* amorphous InGaZnO4 (a-InGaZnO4), O atom (of a hydroxyl; neighbours Zn at 1.97 Å (which has 4 O), Zn at 2.15 Å (5 O), Ga at 2.18 Å (6 O); H at 0.983 Å; 0.98 Å from the defect) at interstitial H (charge -1; as a hydroxyl; nearest metals Zn at 2.5 Å, Ga at 2.6 Å, Ga at 2.6 Å, Zn at 2.7 Å and In at 3.0 Å): LAK on r2SCAN geometries (remark: such values missed their lab check; a learned potential made the glass; it may ionize in a larger cell; metals trap two of the electrons, and in HSE06 such forms are almost never as stable as charge +1; includes a lasting rearrangement of the glass) quadrupole coupling C_Q of ¹⁷O -4.83 MHz, field-gradient asymmetry η 0.72
* amorphous In-Zn oxide (In:Zn = 1:2), O atom (bonded to 1 In and 3 Zn; 3.10 Å from the defect) at interstitial H (charge -1; as a hydroxyl; nearest metals Zn at 2.4 Å, In at 2.4 Å, In at 2.8 Å, Zn at 3.0 Å and In at 3.0 Å): r2SCAN (remark: such values missed their lab check; a learned potential made the glass; it may ionize in a larger cell; metals trap two of the electrons, and in HSE06 such forms are almost never as stable as charge +1) quadrupole coupling C_Q of ¹⁷O -3.54 MHz, field-gradient asymmetry η 0.19
* amorphous In-Ga-O with In:Ga = 3:1, O atom (bonded to 4 In at 2.13 to 2.59 Å), defect-free, melt-quenched sample 1: LAK on r2SCAN geometries (remark: such values missed their lab check; a learned potential made the glass) quadrupole coupling C_Q of ¹⁷O 3.66 MHz
* amorphous In-Ga-Zn oxide (In:Ga:Zn = 2:1:1), O atom (bonded to 2 In and 1 Ga; 3.74 Å from the defect) at interstitial H (charge -1; as H on metal; nearest metals Ga at 1.8 Å, In at 2.0 Å, Zn at 2.5 Å, In at 3.1 Å and Ga at 3.2 Å): HSE06 on r2SCAN geometries (remark: such values missed their lab check; a learned potential made the glass; usually not the lowest form at this charge) quadrupole coupling C_Q of ¹⁷O 4.55 MHz
* amorphous In-Zn-O with In:Zn = 1:3, O atom (bonded to 2 In and 2 Zn; 3.82 Å from the defect) at interstitial H (charge -1; as a hydroxyl; nearest metals Zn at 2.3 Å, Zn at 2.4 Å, In at 2.7 Å, Zn at 2.7 Å and Zn at 2.8 Å): LAK on r2SCAN geometries (remark: such values missed their lab check; a learned potential made the glass; it may ionize in a larger cell; metals trap two of the electrons, and in HSE06 such forms are almost never as stable as charge +1; the sign means little, as η is near 1) quadrupole coupling C_Q of ¹⁷O -1.56 MHz
* amorphous Ga-Zn-O with Ga:Zn = 1:1, O atom (bonded to 2 Ga and 2 Zn; 3.81 Å from the defect) at interstitial H (charge +1; as a hydroxyl; nearest metals Ga at 2.4 Å, Ga at 2.6 Å, Zn at 2.6 Å, Zn at 2.6 Å and Zn at 2.6 Å): r2SCAN (remark: such values missed their lab check; a learned potential made the glass; includes a lasting rearrangement of the glass) quadrupole coupling C_Q of ¹⁷O 2.60 MHz, field-gradient asymmetry η 0.41